First-principles data

Formula; System; Theory; Remark; Nuclear quadrupole coupling constant C_Q of ¹⁷O [MHz]; ηQ
non-crystalline In–Ga–Zn oxide with [In]:[Ga]:[Zn] = 3:1:2; "O atom (neighbours Zn at 1.89 Å (which has 4 O), Zn at 1.91 Å (5 O), In at 2.10 Å (6 O); 3.59 Å from the defect) at an O vacancy with one H 3.3 Å away (charge -1; as H on metal; the missing O was bonded to 3 In and 1 Zn; the metals nearest to the vacant site are In at 1.7 Å, In at 2.1 Å, In at 2.5 Å, In at 2.7 Å and Zn at 3.7 Å)"; HSE06 on r2SCAN geometries; "such values missed their lab check; a learned potential made the glass; it may ionize in a larger cell; metals trap two of the electrons, and in HSE06 such forms are almost never as stable as charge +1"; 3.72; 0.55